DFT results

r²SCAN gives a substitutional Ga impurity at the Sn site (site 2 of 2) in CuSn2Sb3 in Cc, No. 9 (on 1 of 12 sublattice sites) a lattice parameter along the a axis of 7.729 Å, a unit cell dimension b of 13.38 Å, a unit cell dimension c of 7.701 Å, an avg. dopant–NN distance (4 neighbors) of 2.690 Å and a ΔV_atom/V_atom of -1.444 %. r²SCAN gives In substituting for Si (next to 4 Ge) in Sn3Ge8Si3 in P1 (1 in 6) a lattice parameter along the a axis of 4.105 Å, a unit cell dimension b of 7.155 Å, a unit cell dimension c of 12.51 Å, an avg. dopant–NN distance (4 neighbors) of 2.606 Å and a ΔV_atom/V_atom of 1.969 %. r²SCAN gives Pb substituting for Cu (site 1 of 2) in kesterite Cu2ZnGeS4 in I-4 (1 in 8) a lattice parameter along the a axis of 5.413 Å, a unit cell dimension c of 10.71 Å, an avg. dopant–NN distance (4 neighbors) of 2.738 Å and a ΔV_atom/V_atom of 5.883 %. r²SCAN predicts that a substitutional P impurity at the S site (next to 2 Hf and 1 Sb) in a sheet of HfSbS4 (on 1 of 24 sublattice sites) has a lattice parameter along the a axis of 3.680 Å, a unit cell dimension b of 6.463 Å, a vertical distance between the top and bottom atoms of 3.039 Å, an avg. dopant–NN distance (3 neighbors) of 2.569 Å and a ΔA_atom/A_atom of -0.419 %. PBEsol predicts that Al substituting for Co in CoC4N6 in Pnnm (1 in 4) has a lattice parameter along the a axis of 6.820 Å, a unit cell dimension b of 6.827 Å, a unit cell dimension c of 7.042 Å, an avg. dopant–NN distance (4 neighbors) of 1.925 Å and a ΔV_atom/V_atom of 3.911 %. PBEsol predicts that MnCu2Ni in P4/mmm, No. 123 has a lattice parameter along the a axis of 3.565 Å, a unit cell dimension c of 3.645 Å, a density of 8.626 g/cm^3, an average nearest-neighbour interatomic distance of 2.521 Å and an average distance from Cu to its 12 nearest neighbors of 2.540 Å. PBEsol gives a substitutional Mn impurity at the Co site in CoGaGe in P4/nmm, No. 129 (on 1 of 8 sublattice sites) a lattice parameter along the a axis of 3.912 Å, a unit cell dimension c of 5.477 Å, an avg. dopant–NN distance (12 neighbors) of 2.573 Å and a ΔV_atom/V_atom of -0.015 %. r²SCAN gives a substitutional S impurity at the Se site in Au3VSe4 in P-43m, No. 215 (on 1 of 16 sublattice sites) a lattice parameter along the a axis of 6.000 Å, an avg. dopant–NN distance (4 neighbors) of 2.394 Å and a ΔV_atom/V_atom of -0.626 %. r²SCAN gives a substitutional As impurity at the P site (site 3 of 4) in PtSi4P4 in P1, No. 1 (12.5% As substitution) a lattice parameter along the a axis of 5.117 Å, a unit cell dimension b of 5.986 Å, a unit cell dimension c of 6.171 Å, an avg. dopant–NN distance (4 neighbors) of 2.422 Å and a ΔV_atom/V_atom of 1.577 %. HSE06 predicts that LaBiO4 in C2/c has a lattice parameter along the a axis of 7.422 Å, a unit cell dimension b of 11.58 Å, a unit cell dimension c of 5.308 Å, a density of 7.749 g/cm^3, an average nearest-neighbour interatomic distance of 2.101 Å and a lattice parameter β (conventional cell) of 129.3 deg. r²SCAN gives Zn substituting for Sc (site 1 of 3) in InSc3O6 in Cm (11.1% Zn) a lattice parameter along the a axis of 11.84 Å, a unit cell dimension b of 3.199 Å, a unit cell dimension c of 6.843 Å, an avg. dopant–NN distance (6 neighbors) of 2.185 Å and a ΔV_atom/V_atom of -0.258 %. r²SCAN gives a substitutional Pt impurity at the Au site (8-fold site) in Mg4Au3Bi in R-3m, No. 166 (16.7% Pt substitution) a lattice parameter along the a axis of 4.623 Å, a unit cell dimension c of 25.64 Å, an avg. dopant–NN distance (8 neighbors) of 2.805 Å and a ΔV_atom/V_atom of -1.869 %. r²SCAN gives F substituting for N (site 1 of 3) in Ti4CrC2N3 in R3m (1 in 12) a lattice parameter along the a axis of 3.030 Å, a unit cell dimension c of 36.67 Å, an avg. dopant–NN distance (6 neighbors) of 2.261 Å and a ΔV_atom/V_atom of 0.967 %. HSE06 gives Mg5SSe4 in Imm2 a lattice parameter along the a axis of 4.164 Å, a unit cell dimension b of 20.84 Å, a unit cell dimension c of 5.883 Å, a density of 3.054 g/cm^3, an average nearest-neighbour interatomic distance of 2.527 Å and an average distance from Se to its 4 nearest neighbors of 2.570 Å. r²SCAN gives a substitutional Li impurity at the Ag site (13-fold site) in BaMg2Ag4Zn in R-3m, No. 166 (on 1 of 16 sublattice sites) a lattice parameter along the a axis of 4.638 Å, a unit cell dimension c of 29.28 Å, an avg. dopant–NN distance (13 neighbors) of 3.010 Å and a ΔV_atom/V_atom of 0.235 %. r²SCAN gives Ca substituting for Sc in LiSc2RuO6 in P21/c (1 in 8) (remark: not the ground state) a lattice parameter along the a axis of 5.064 Å, a unit cell dimension b of 5.362 Å, a unit cell dimension c of 9.033 Å, an avg. dopant–NN distance (6 neighbors) of 2.329 Å and a ΔV_atom/V_atom of 0.866 %. r²SCAN predicts that BaMnCoP2 in I-4m2, No. 119 has a lattice parameter along the a axis of 3.801 Å, a unit cell dimension c of 12.42 Å, a density of 5.797 g/cm^3, an average nearest-neighbour interatomic distance of 2.429 Å and a minimum interatomic distance of 2.199 Å. r²SCAN predicts that Zn2Ga3Al6 in R-3m, No. 166 has a lattice parameter along the a axis of 2.839 Å and a unit cell dimension c of 75.64 Å. PBEsol predicts that a substitutional Hf impurity at the U site in β-U2N3 (on 1 of 12 sublattice sites) has a lattice parameter along the a axis of 3.645 Å, a unit cell dimension c of 5.649 Å, an avg. dopant–NN distance (7 neighbors) of 2.315 Å and a ΔV_atom/V_atom of -1.130 %. r²SCAN gives Rh2NiAl in Fm-3m, No. 225 a lattice parameter along the a axis of 5.907 Å, a density of 9.392 g/cm^3, an average nearest-neighbour interatomic distance of 2.558 Å and a minimum interatomic distance of 2.558 Å. HSE06 predicts that a substitutional Br impurity at the I site in Zn2NI in Pnma, No. 62 (on 1 of 8 sublattice sites) has a lattice parameter along the a axis of 6.349 Å, a unit cell dimension b of 6.251 Å, a unit cell dimension c of 8.009 Å, a ⟨dNN⟩ at the dopant site of 2.740 Å and a ΔV_atom/V_atom of -0.943 %. r²SCAN predicts that a substitutional S impurity at the O site in Ra2LaMoO6 in I4/mmm, No. 139 (on 1 of 18 sublattice sites) has a lattice parameter along the a axis of 6.277 Å, a unit cell dimension c of 8.683 Å, a ⟨dNN⟩ at the dopant site of 2.325 Å and a ΔV_atom/V_atom of 4.049 %. r²SCAN predicts that a substitutional Nb impurity at the W site in a sheet of WMoSSe3 (on 1 of 6 sublattice sites) has a lattice parameter along the a axis of 3.295 Å, a unit cell dimension b of 5.701 Å, a vertical distance between the top and bottom atoms of 3.404 Å, an avg. dopant–NN distance (6 neighbors) of 2.555 Å and a ΔA_atom/A_atom of 0.616 %. r²SCAN predicts that Pd5Au2Cu in I4/mmm, No. 139 has a lattice parameter along the a axis of 5.509 Å and a unit cell dimension c of 8.008 Å. r2SCAN+rVV10 gives a substitutional S impurity at the Cl site (site 4 of 4) in W2NCl8 in P-1, No. 2 (on 1 of 24 sublattice sites) a lattice parameter along the a axis of 6.239 Å, a unit cell dimension b of 6.288 Å, a unit cell dimension c of 6.943 Å, a ⟨dNN⟩ at the dopant site of 2.136 Å and a ΔV_atom/V_atom of 0.112 %. r²SCAN predicts that FeRh2S4 in I41/amd, No. 141 has a lattice parameter along the a axis of 6.785 Å and a unit cell dimension c of 9.596 Å. r²SCAN gives a substitutional As impurity at the P site in hexagonal Cu3P (on 1 of 6 sublattice sites) a lattice parameter along the a axis of 6.943 Å, a unit cell dimension c of 7.177 Å, an avg. dopant–NN distance (8 neighbors) of 2.460 Å and a ΔV_atom/V_atom of 1.588 %. rev-vdW-DF2 predicts that In4Se3S in P3m1, No. 156 has a lattice parameter along the a axis of 4.017 Å and a unit cell dimension c of 16.61 Å. r2SCAN+D3(BJ) predicts that a substitutional La impurity at the Ta site (site 2 of 2) in monoclinic TaTe2 in C2/m, No. 12 (16.7% La substitution) has a lattice parameter along the a axis of 15.02 Å, a unit cell dimension b of 3.848 Å, a unit cell dimension c of 9.477 Å, an avg. dopant–NN distance (6 neighbors) of 3.066 Å and a ΔV_atom/V_atom of 8.663 %. r²SCAN gives Hg3Zn3Se2Te4 in Cm a lattice parameter along the a axis of 16.16 Å, a unit cell dimension b of 4.363 Å and a unit cell dimension c of 10.54 Å. r²SCAN gives a substitutional S impurity at the As site in AgIn3As2Se2 in P-4m2, No. 115 (on 1 of 8 sublattice sites) a lattice parameter along the a axis of 4.301 Å, a unit cell dimension c of 12.30 Å, an avg. dopant–NN distance (4 neighbors) of 2.663 Å and a ΔV_atom/V_atom of 0.482 %. r²SCAN gives a substitutional Ta impurity at the Fe site (next to 4 Fe and 4 Ge) in D03 Fe3Ge (on 1 of 24 sublattice sites) a lattice parameter along the a axis of 5.797 Å, an avg. dopant–NN distance (8 neighbors) of 2.629 Å and a ΔV_atom/V_atom of 2.369 %.